compound, space group, functional, theoretical direct band gap [eV]
CsCaP, No. 129, SCAN0, 3.465